DFT results

DFT-r2SCAN run on Np2ULi2S6 [No. 12] finished: ΔHf = -1.87 eV per atom
r2SCAN+rVV10 run on ZnRb3Br5 [No. 62] finished: ΔHf = -1.71 eV per atom